DFT-LDA gives Heusler InNi<sub>2</sub>U a density of states within about 0.2 eV of the Fermi level of 1.452 states/eV per atom and a mean Fermi velocity of 1.932 10⁵ m/s.

MS0 predicts that AuHfNb(100) surface (P4/nmm) (5.1 Å thick film) has a density of states within about 0.2 eV of the Fermi level of 1.040 states/eV per atom.